Calculated properties

Task: estimate the hybrid DFT (HSE06) result for cesium auride (CsAu) (Fm-3m).
Answer: calculated band gap 2.65 eV
Experiment gives CsAu (Pm-3m) an optical gap of 2.5 eV (strong excitonic absorption threshold, weaker absorption at lower energies, optical absorption).

Task: estimate the PET-OMat-S (machine-learned potential) result for the Au-Cu-Sn compound AuCu2Sn (P3m1).
Answer: volume 17.2 Å³/atom

Q: What does MACE-MPA-0 (machine-learned potential) give for the Al-Cu compound Al3Cu2 (I4/mmm) (at p = 4 GPa) (remark: without LO-TO splitting)?
A: The top optical phonon is 292 cm-1.

Q: What does DFT (PBEsol) give for ZnZr2N (zinc zirconium nitride) (R-3m)?
A: The elastic constant C13 is 89.56 GPa, the elastic constant C33 is 197.6 GPa, the elastic constant C44 is 59.97 GPa, the Drude plasma energy (mean over directions) is 3.885 eV, the Drude plasma energy (in the basal plane) is 4.046 eV and the Drude plasma energy (along c) is 3.541 eV.

Task: estimate the optB88-vdW result for Ge7C (Pm).
Answer: volume 21.0 Å³/atom

Q: What does mBJ give for Na2TiTeO6 (Fm-3m)?
A: The calculated smallest direct gap is 2.652 eV.

Q: What does hybrid DFT (HSE06) give for MgRh2O6 (magnesium rhodium oxide) (P-31m)?
A: The density of states within about 0.2 eV of the Fermi level is 0.422 states/eV per atom, the shear modulus (Hill average) is 68.24 GPa, the Young's modulus (Hill average) is 175.7 GPa, the elastic constant C11 is 264.7 GPa, the elastic constant C12 is 119.7 GPa and the elastic constant C13 is 96.18 GPa.

Task: estimate the BEEF-vdW result for SbS2 (C2/m).
Answer: energy of formation -0.27 eV/atom